Calculated properties

* MoSe₂ [C2/m], +0.75% biaxial strain in the (100) plane: LDA atomic volume 19.8 Å3/atom